Calculations on the Mg(i) defect in 1T-HfS2 with DD-RSH-CAM yield a shortest Mg–S bond length, q = +2 of 2.55 Å.
With DD-RSH-CAM, we obtain for the Mg(i) defect in greenockite (CdS) a shortest Mg–S bond length, q = +2 of 2.58 Å.